Calculated properties

With ωB97M-V//ωB97X-D3(BJ), we obtain for the gas-phase silylation Ru(Me-amd)2(CO)2 + SiH2Cl2 → Ru(Me-amd)(SiHCl2)(CO)2 + HMe-amd (HMe-amd: N,N'-dimethylacetamidine, Me-amd: N,N'-dimethylacetamidinate) an Eckart transmission coefficient for the highest-energy transition state at 100 °C of 1, an Eckart transmission coefficient for the highest-energy transition state at 200 °C of 1, an Eckart transmission coefficient for the highest-energy transition state at 300 °C of 1 and an Eckart transmission coefficient for the highest-energy transition state at 400 °C of 1.
With DD-r2SCAN, we obtain for the S(N) defect in 2H-aluminum nitride (spin-polarized, total moment 0 μB at charge state +1 and 1 μB at charge state 0) (remark: from an extrapolated curve; such values missed their lab check) a relaxation energy in charge state 0, from the equilibrium geometry of charge state +1 of 1.28 eV and a Huang–Rhys factor on the q = 0 potential energy surface, starting from the q = +1 structure of 21.
With r2SCAN+rVV10, we obtain for one Fe atom on a free-standing 1H-MoSe2 sheet missing one complete MoSe_6 trigonal prism (remark: not checked against measurements; the empty opening is metastable; assumes that the spin changes freely; leaving the opening costs more; a lower state that displaces an atom of the sheet isn't counted) a permeation barrier across the sheet, referenced to the lowest-energy site of 0.48 eV.
Calculations on Rh on Hf's site in HfZrO4 [Pc] (net spin 1 μB at charge -2 and 0 μB at charge -3, in a metastable form at charge -2) with DFT-HSE06 yield a (2−/3−) thermodynamic transition level above the valence band edge of 3.62 eV and a (2−/3−) thermodynamic transition level below the conduction band edge of 2.00 eV.
With transition-state theory on rev-vdW-DF2//r2SCAN+rVV10, we obtain for the reaction O-InMe2* + H2Se → O-InMe(SeH)* + CH4 (co-reactant's ligand exchange; following O-H* + InMe3 → O-InMe2* + CH4; the grafted In is bonded to one O and one OH of the surface) on (101)-oriented alpha-cristobalite SiO2 with a silanol number of 4.9 OH/nm2 (all single silanols) (1.63 nm² supercell) (remark: r2SCAN+rVV10 missed its lab check on barriers) a log10 of the barrier-crossing rate in s⁻¹ per vacant site from the gas phase at 100 °C and 1 Torr of -2.9, a log10 of the barrier-crossing rate in s⁻¹ per vacant site from the gas phase at 200 °C and 1 Torr of -1.9, a log10 of the barrier-crossing rate in s⁻¹ per vacant site from the gas phase at 300 °C and 1 Torr of -1.2, a log10 of the barrier-crossing rate in s⁻¹ per vacant site from the gas phase at 400 °C and 1 Torr of -0.7, a base-10 logarithm of the forward reaction rate constant (s⁻¹) from the adsorbed complex at 100 °C of 1.5 and a base-10 logarithm of the forward reaction rate constant (s⁻¹) from the adsorbed complex at 200 °C of 3.6.
With DFT-r2SCAN, we obtain for diffusion of interstitial Sb in hafnium orthosilicate (HfSiO4) [I4_1/amd, tetragonal] (path: the lowest for long-range travel along one line, charge +3) (remark: a rival form or path lies close; it may have changed its form; not checked against measurements) a migration energy at +2% biaxial strain in the (001) plane of 1.831 eV.
Calculations on the reactant complex of the gas-phase reaction MoCp2 + Si(NH2)(OSiH3)3 → MoH(NHSi(OSiH3)3)Cp2 (triplet; second reactant: a molecular model of an amino group on oxide; surface modeled: silicon oxynitride) with ωB97X-D3(BJ) yield an entropy relative to the separated reactants at 298 K and 1 bar of -179.0 J/(mol K), a total Hirshfeld charge of the reactant 1 fragment of 0.06 e and a Nα − Nβ on the first reactant fragment of 1.97.
Calculations on water attack on cluster-modeled TiO2 (Ti(OH)3-OTi(OH)3) with Ti-O bond rupture in aqueous solution (hydrolysis in pure water, 2 additional explicit water molecules) with PBE0-D3(BJ)/SMD//B3LYP-D4 (remark: this method missed its lab check; the metal has fewer neighbors than in many solids, so may react far more easily than its film; the metal may hold too few waters; ωB97M-V's barriers on metals are below measured ones; forms with a further bridge, which can be much lower, were left out) yield a Δ‡G at 25 °C (greatest increase from the reactants or any preceding local minimum) of 52.0 kJ mol⁻¹ and a log10 of the reaction rate per bond in 1/s from the Eyring equation for pure water at 25 °C of 3.7.
With r2SCAN+rVV10//rev-vdW-DF2, we obtain for SiIOH adsorbed on tetragonal MoSi2(110) with mixed Mo/Si termination (remark: the same calculation in rev-vdW-DF2 missed its lab check; some starts fell apart, so it may be short-lived) a reaction energy of formation from gaseous H2O, SiH4, HI and H2 of -2.96 eV.
Calculations on an In atom (neighbours O at 2.18, 2.19, 2.20, 2.20 and 2.23 Å; H at 1.92 Å; nearest metal In at 3.03 Å; 1.92 Å from the defect) at an O vacancy holding one H (charge -1; as H on metal; the missing O was bonded to 3 In; nearest metals In at 1.7 Å, In at 1.9 Å, In at 2.2 Å, In at 3.3 Å and In at 3.7 Å) in amorphous In-Zn oxide (In:Zn = 2:1) with LAK ΔSCF on r2SCAN geometries (remark: not checked against measurements; a learned potential made the glass; it may ionize in a larger cell; metals trap two of the electrons, and in HSE06 such forms are almost never as stable as charge +1; without the cell's charged background, about 0.2 eV higher per unit of positive charge) yield an In 3d chemical shift in binding energy, referenced to the average of all In sites in the defect-free film of 0.34 eV.
Calculations on the elementary step CoCl2* → CoCl* + Cl* on CoAl(110) (Al/Co termination) precovered with 6.6 Cl nm⁻² (surface cell area 0.91 nm²) with harmonic transition-state theory on optB88-vdW//rev-vdW-DF2 (remark: the same calculation in rev-vdW-DF2 missed its lab check on clean surfaces' barriers; the saddle has no imaginary mode on a rigid slab) yield a log10 kf(200 °C) in s⁻¹ of 6.8, a log10 kf(300 °C) in s⁻¹ of 7.8, a log10 kf(400 °C) in s⁻¹ of 8.5, a log10(k_rev/s⁻¹) at 300 °C, per site at unit coverages of 9.7 and a log10(reaction probability per collision from the gas) at 300 °C, site blocking by the layer ignored of 0.0.
With rev-vdW-DF2//r2SCAN+rVV10, we obtain for the etch reaction HfF4(s) + Hdmae(g) → HfF3(dmae)(g) + HF(g) (dmae = 2-dimethylaminoethoxide) of solid HfF4 [C2/c] (remark: only r2SCAN+rVV10 has a lab check's verdict) an overall energy of reaction per atom etched of 1.73 eV.
Calculations on an O atom (bonded to 3 Ga; 3.65 Å from the defect) at an O vacancy (charge +2; the missing O was bonded to 1 In and 2 Ga; nearest metals Ga at 1.7 Å, Ga at 2.3 Å, In at 2.5 Å, Ga at 3.0 Å and Ga at 3.2 Å) in a-InGaO (In:Ga = 1:5) with DFT-r2SCAN (remark: not checked against measurements; a learned potential made the glass; without the cell's charged background, about 0.2 eV higher per unit of positive charge; with the core hole its sign may differ) yield a ΔEB(O 1s, initial state) with respect to the pristine-film O average of 0.44 eV and an initial-state O 1s core-level binding energy shift relative to the same atom in the defect-free structure of -0.19 eV.
Calculations on gaseous GaMe2Br (name: bromodimethylgallium) with binary-encounter-Bethe (BEB) theory on G0W0 levels//ωB97X-D3(BJ) (remark: not checked against measurements) yield a total EI cross section (70 eV) of 13.8 Å², a total EI cross section (100 eV) of 13.3 Å², a total EI cross section (200 eV) of 10.4 Å², a total EI cross section (500 eV) of 6.24 Å² and a total EI cross section (1000 eV) of 3.85 Å².
With rev-vdW-DF2, we obtain for Co on Zr's site in free-standing monolayer 1T-ZrSe2 (remark: depends on the cell's size; a carrier spreads over the cell; a lower bound, as the guest's own compounds aren't counted; not checked against measurements) a neutral-state formation energy at Zr-rich chemical potentials, with hexagonal close-packed cobalt as the Co source of 4.37 eV and a neutral-state formation energy at Se-rich chemical potentials, with hexagonal close-packed cobalt as the Co source of 0.47 eV.
With DFT-r2SCAN, we obtain for a Zn atom (bonded to 4 O; to 5 O without the defect; 1.87 Å from the defect) at an O vacancy (charge +2; the missing O was bonded to 1 In, 1 Ga and 1 Zn; nearest metals Zn at 1.9 Å, In at 2.2 Å, Zn at 2.5 Å, Ga at 3.1 Å and Zn at 3.4 Å) in amorphous InGaZnO4 (cooled at 270 K/ps) (remark: such values missed their lab check; a learned potential made the glass; includes a lasting rearrangement of the glass) a zinc-67 quadrupolar coupling C_Q of 36.8 MHz and a ηQ of 0.30.
With rev-vdW-DF2, we obtain for the reaction H2* → 2 H* on Al/Sc-terminated Al3Sc(111) precovered with 8.6 CH3 per nm² (surface cell area 1.16 nm²) (remark: not checked against measurements) a reaction energy at infinite separation of the adsorbed species of -0.53 eV.
With HSE06-D3//r2SCAN+rVV10, we obtain for Pt(MeCp)Me3 adsorbed on 4H-SiC(0001), with one H on each top Si atom (undissociated, 1.02 molecules/nm²) (remark: not checked against measurements) an E_ads (negative for stable adsorption) of -0.62 eV.
Calculations on the reaction N-H* + N-Ti(NMe2)3* → (N)2Ti(NMe2)2* + HNMe2 (later ligand exchange; following N-H* + Ti(NMe2)4 → N-Ti(NMe2)3* + HNMe2; the grafted Ti is bonded to one NH of the surface) on (0001) face of β-Si3N4 bearing 6.0 NH2 and 6.0 NH per 100 Å² (1.50 nm² supercell) with r2SCAN+rVV10 yield a slab HOMO energy vs. vacuum before reaction of -4.21 eV, a slab LUMO energy relative to vacuum before the reaction step of -1.38 eV and an outward dipole moment of the cell at the transition state relative to the unreacted surface of -0.25 e Å.
With r2SCAN+rVV10//rev-vdW-DF2, we obtain for the reaction Hf(HN(CH3)2)Cp(NH)* → HfCp(NH)* + HN(CH3)2* on Hf/N-terminated HfN(100) (remark: this method puts whole depositions too far uphill) a reaction energy at infinite separation of the adsorbed species of -0.81 eV.
With harmonic transition-state theory on rev-vdW-DF2, we obtain for Al(C2H5)F* → Al(C2H5)* + F* on the Al-terminated Ni2Al3(10-11) surface (remark: this method missed its lab check on barriers) a log10 kf(200 °C) in s⁻¹ of 11.0, a log10 kf(300 °C) in s⁻¹ of 11.3, a log10 kf(400 °C) in s⁻¹ of 11.5 and a log10(k_rev/s⁻¹) at 300 °C, per site at unit coverages of 8.8.
Calculations on an ordered monolayer of the alcohol C18H38O (R-OH → RO* + H*, R = octadecyl, H* on a surface anion) on bare β-Ga2O3(010) (4.37 molecules per nm², 3 per cell) with rev-vdW-DF2 (remark: not checked against measurements; the uncoated surface has a lower, rebuilt form) yield a grafting energy per molecule from the vapour onto the ungrafted surface (favourable when negative) of -3.18 eV and an areal reaction energy ΔE/A (uncoated surface and gas as reference, ΔE < 0 favorable) of -13.9 eV/nm².
With r2SCAN on r2SCAN+rVV10 geometries, we obtain for a C atom (in C8H24N4Ta; bonded to 3 H and N; one of 8 alike) of the adsorbed product of the step O-H* + Ta(NMe2)5 → O-Ta(NMe2)4* + HNMe2 on hydroxylated monoclinic HfO2(-111), with 2.3 terminal OH, 2.3 bridging OH and 2.3 H2O per nm² (coverage 0.76 per nm²) (remark: the product may have lower forms) an initial-state Bader charge of C (no core hole) of 0.30 e, a final-state partial charge on C from Bader analysis, including the charge of the core hole of -0.79 e, an increase in the adsorbate's Bader electron population with the core hole (an overestimate of the charge transfer) of 0.12 and a range of initial-state C 1s core-level shifts among like atoms (max − min) of 0.85 eV.
With DD-PBE0 on HSE06 geometries, we obtain for the Cd(Ge) defect in rutile germania [P4_2/mnm, tetragonal] (charge -1, spin 1/2, about D2h symmetry, nucleus: Ge with 6 O at 1.79 to 1.93 Å, 3.48 Å from the atom with the most spin, mean of 4 alike) (remark: the isotropic part lacks core polarization) an isotropic component of the germanium-73 hyperfine tensor of 0.65 MHz and an anisotropic ⁷³Ge hyperfine coupling constant b (A∥ = a + 2b) of -0.04 MHz.